First-principles data

[r²SCAN] PtGeSi (P4/nmm): density = 9.594 g/cm³, average distance from each atom to its closest neighbor = 2.525 Å, unit cell dimension a = 4.128 Å, unit-cell edge length c = 6.008 Å, average nearest-neighbor distance at the 10-coordinate Ge site = 2.827 Å
[r²SCAN] Ga7P5As2 (R3m): density = 4.490 g/cm³, average distance from each atom to its closest neighbor = 2.374 Å, unit cell dimension a = 3.898 Å, unit-cell edge length c = 66.84 Å, average nearest-neighbor distance at the 4-coordinate Ga site = 2.387 Å
[HSE] Ba2MnTeO6 (Fm-3m), (001)-plane biaxial strain: +1.5% (remark: not the ground state): density = 6.512 g/cm³, average distance from each atom to its closest neighbor = 2.148 Å, min. Mn–1NN distance = 2.126 Å, distance from Mn to its farthest first-shell neighbor = 2.235 Å, perpendicular strain ε⊥ along the (001) normal = -1.380 %
[r²SCAN] VMoWS4 (Cm) (remark: not the ground state): density = 6.594 g/cm³, average distance from each atom to its closest neighbor = 2.414 Å, unit cell dimension a = 13.01 Å, lattice constant b = 3.259 Å, unit-cell edge length c = 5.957 Å, lattice angle β of the conventional cell = 113.7 deg